Q: What does r²SCAN give for the (100) surface of lammerite (Cu3(AsO4)2) [P21/c] (ending in Cu over half a plane of O and O)?
A: The surface energy is 0.85 J/m².

Task: estimate the r2SCAN with HSE06 band edges result for a Cu-on-In antisite (Cu_In) in CuInW2O8 [C2/c] (remark: further charges may be stable).
Answer: unpaired electrons (charge -1) 1 and unpaired electrons (charge -2) 0.00

Task: estimate the r²SCAN result for the (11-20) facet of TiCrC [P-62m] (terminated by 2 Cr, with 3 C beneath).
Answer: work function 3.50 eV

Q: What does r²SCAN give for the (100) facet of NiPd2Zn3 [P4/mmm] (terminated by half a layer of Zn, with NiPd2 beneath)?
A: The surface energy is 1.74 J/m².

Q: What does r²SCAN give for the (110) facet of B2 GdCd (GdCd-terminated, with GdCd beneath)?
A: The outer atoms move out from slab middle (Gd) is 0.01 Å and the outer atoms move out from slab middle (Cd) is -0.06 Å.

Q: What does r²SCAN give for the (001) facet of marcasite-type ruthenium diantimonide (terminated by half a layer of RuSb2, with RuSb2 beneath)?
A: The outer atoms move out from slab middle (Ru) is -0.11 Å and the outer atoms move out from slab middle (Sb) is -0.02 Å.

Q: What does r²SCAN give for the (21-34) facet of Ca3MoO6 [R-3] (Ca-terminated, with CaO3 beneath)?
A: The surface energy is 0.96 J/m².

Q: What does r2SCAN+U give for the (001) facet of dicalcium manganate [I4_1/acd] (O-terminated, with Ca beneath, from the bulk band edges)?
A: The ionization potential is 4.43 eV.

Q: What does HSE06 give for CaPbBr4 [P2/m]?
A: The calculated layer band gap is 4.25 eV.

Q: What does r2SCAN+rVV10 with HSE06 band edges give for a Pb dopant on a Tl site (Pb_Tl) in TlCuThSe3 [Cmcm]?
A: The unpaired electrons (charge +1) is 0.00, the unpaired electrons (charge 0) is 1 and the unpaired electrons (charge -1) is 0.00.

Q: What does HSE06 give for a Ta dopant on a Ti site (Ta_Ti) in tetragonal perovskite barium titanate (remark: further charges may be stable; By its imaginary polar vibration the perfect crystal would distort at 0 K, and these numbers are for the undistorted form)?
A: The transition level above valence band (+1/0) is 3.35 eV and the transition level below conduction band (+1/0) is 0.00 eV.

Task: estimate the r2SCAN+rVV10 with HSE06 band edges result for V on Zn's site in Zn2TeSe [P3m1] (site 1b at 1/3 2/3 0.47, in the growth that favours it most).
Answer: formation energy with Fermi level at valence band top (charge +2) 1.28 eV, formation energy with Fermi level at valence band top (charge +1) 0.66 eV, formation energy with Fermi level at valence band top (charge 0) 1.34 eV and formation energy with Fermi level at valence band top (charge -1) 3.52 eV

Q: What does r2SCAN with HSE06 band edges give for a vanadium dopant on a Ge site in Na8GeAs4 [Fd-3m] (in the growth regime where the defect forms most readily) (remark: Its formation energy is below zero at every Fermi level, so either the crystal takes up this defect in bulk, or a competing phase that would limit it isn't listed)?
A: The formation energy with Fermi level at valence band top (charge +1) is -1.03 eV and the formation energy with Fermi level at valence band top (charge 0) is -0.34 eV.

Q: What does HSE06 give for the (101) facet of Ag3CuIn4Te8 [P-4] (Te-terminated, with Te, 2 In, Te, Te and 2 In beneath, from the bulk band edges)?
A: The ionization potential is 5.40 eV.

Q: What does r2SCAN on a learned potential's paths give for Tl migration by the vacancy mechanism in Tl2Cr2O7 [P-1] (charge: 1, path: the easiest that leads in all three directions)?
A: The migration barrier in all three directions is 0.82 eV.

Task: estimate the r2SCAN+rVV10 result for the (010) facet of RbBiSiS4 [P2_1/c] (terminated by half a layer of S, with half a layer of S and S beneath, from the bulk band edges).
Answer: electron affinity 3.91 eV

Task: estimate the r2SCAN with HSE06 band edges result for a S self-interstitial (S_i) in CaSc2S4 [Pnma] (remark: further charges may be stable).
Answer: emission width at 300 K (hole capture at charge -2) 0.57 eV

Q: What does r²SCAN give for the (0001) facet of ordered ScSe0.5S0.5 [R3m] (terminated by half a layer of Se, with Sc beneath)?
A: The work function is 4.62 eV.

Task: estimate the r²SCAN result for the (10-11) surface of Sr3MgPtO6 [R-3c] (ending in O over SrMg, from the bulk band edges).
Answer: ionization potential 4.05 eV

Q: What does r2SCAN+rVV10 with HSE06 band edges give for a Li dopant on a Cd site (Li_Cd) in CdIn2GeAs4 [I-42m] (in the growth regime where the defect forms most readily)?
A: The formation energy with Fermi level in mid gap is 0.71 eV.

Q: What does r2SCAN with HSE06 band edges give for Zr on La's site in La2SiO5 [P21/c] (site 4e at 0.01 0.12 0.23, in the growth that favours it most)?
A: The formation energy with Fermi level in mid gap is -0.10 eV.

Q: What does r2SCAN with HSE06 band edges give for the Sn vacancy (V_Sn) in RbSn2(PO4)3 [R-3] (Wyckoff position 6c at (0, 0, 0.34))?
A: The unpaired electrons (charge -3) is 1 and the unpaired electrons (charge -4) is 0.00.

Q: What does r²SCAN give for the (101) facet of LaPtGa [Pnma] (LaPt-terminated, with La beneath)?
A: The surface energy is 0.91 J/m².

Task: estimate the HSE06 result for the N vacancy (V_N) in chalcopyrite Ga0.5Al0.5N.
Answer: transition level above valence band (0/-1) 3.88 eV and transition level below conduction band (0/-1) 0.35 eV

Task: estimate the r²SCAN result for the neutral Rh vacancy (V_Rh) in TbRhSn [P-62m] (under Rh-rich growth conditions, lattice site 2d (1/3, 2/3, 0.5)).
Answer: unrelaxed formation energy 1.76 eV and change of net moment without 4f moments 0.0 μB

Q: What does HSE06 give for the (100) facet of NaHgPO4 [Cmcm] (O-terminated, with NaHgPO2 beneath, from the bulk band edges)?
A: The electron affinity is 4.44 eV.

Q: What does DD-RSH-CAM give for an Ag self-interstitial (Ag_i) in AgBS2 [R3c]?
A: The transition level above valence band (+1/-1) is 2.73 eV and the transition level below conduction band (+1/-1) is 1.13 eV.

Task: estimate the r²SCAN result for the (010) surface of V2WO8 [Cm] (ending in V2WO8 over V2WO8, from the bulk band edges).
Answer: ionization potential 7.99 eV

Task: estimate the r²SCAN result for a W dopant on a Mo site complexed with a N dopant on a S site (W_Mo–N_S) in molybdenite (molybdenum disulfide) [P6_3/mmc].
Answer: transition level above valence band (0/-1) 0.13 eV

Q: What does HSE06 give for a Nb-on-Al antisite (Nb_Al) in barium aluminum niobate [Fm-3m]?
A: The transition level above valence band (+2/+1) is 3.51 eV, the transition level below conduction band (+2/+1) is 0.97 eV, the transition level above valence band (+1/0) is 3.70 eV, the transition level below conduction band (+1/0) is 0.78 eV, the transition level above valence band (0/-1) is 3.81 eV and the transition level below conduction band (0/-1) is 0.68 eV.

Q: What does r²SCAN give for the (100) facet of La3NbO7 [Pnma] (terminated by half a layer of O, with LaNb, half a layer of O, La4O6 and 4 O beneath, from the bulk band edges)?
A: The electron affinity is 2.17 eV.

Q: What does r2SCAN+rVV10 with HSE06 band edges give for a Si-on-Ge antisite (Si_Ge) in BaGeSiS4 [P2_1/m] (in the growth regime where the defect forms most readily) (remark: further charges may be stable)?
A: The formation energy with Fermi level in mid gap is 1.41 eV.